When a Si dangling bond (backed by two O and one Si) with added F near the interface of SiO2 on Si(111) (z = 1.4 Å into amorphous SiO2, with z = 0 at interface 1) is calculated with r²SCAN (remark: one site in one model; the site was built around H, so may be tight; a lower structure may be missing; not checked against measurements), the passivation reaction energy referenced to molecular F2 (EF at Si mid-gap, negative = exothermic) is -5.90 eV and the reaction energy for passivation by HF with release of 1/2 H2 (EF at Si mid-gap, negative = exothermic) is -3.08 eV.